At the rev-vdW-DF2 level, SnZnSe2 (Pmn21) shows an index of refraction at 193 nm of 1.496 and an imaginary refractive index (193 nm) of 1.913. According to DFT (r2SCAN), ordered In0.5Al0.5Ag3 (P4/mmm) (remark: doubtful: two programs disagree under PBEsol) has an index of refraction at 193 nm of 1.093. According to DFT (r2SCAN), ordered Li2RhAl0.5Ga0.5 (P-4m2) (remark: doubtful: two programs disagree under PBEsol) has an index of refraction at 193 nm of 1.233. According to MS2, W4Ta7Mo5 (P-43m) (remark: doubtful) has an index of refraction at 193 nm of 1.188. At the DFT (r2SCAN) level, ZnPbSe2 (P4/mmm) shows an index of refraction at 193 nm of 1.115 and an imaginary refractive index (193 nm) of 1.728. At the DFT (PBEsol) level, MgHfRhGa (F-43m) shows an index of refraction at 193 nm of 1.140 and an imaginary refractive index (193 nm) of 2.094. According to DFT (PBEsol), Na3AsS4 (Pmn21) (remark: doubtful: two programs disagree under PBEsol) has an index of refraction at 193 nm of 1.687. According to optB88-vdW, ordered ZrSe0.5S0.5 (Pc) (remark: doubtful) has an index of refraction at 193 nm of 2.331 and an imaginary refractive index (193 nm) of 2.404. At the DFT (PBEsol) level, YCuMo2O8 (P-1) shows an index of refraction at 193 nm of 1.942 and an imaginary refractive index (193 nm) of 0.877. At the DFT (r2SCAN) level, a K substitutional on Sr in SrAu4In (F-43m) (with 25% potassium) (remark: doubtful: two programs disagree under PBEsol) shows an index of refraction at 193 nm of 1.266. According to DFT (r2SCAN), Ca4SnTe5 (I4/mmm) has an index of refraction at 193 nm of 1.574 and an imaginary refractive index (193 nm) of 1.983. At the LAK level, Ru3Pt5Al8 (Pm-3m) shows an index of refraction at 193 nm of 2.444 and an imaginary refractive index (193 nm) of 1.383.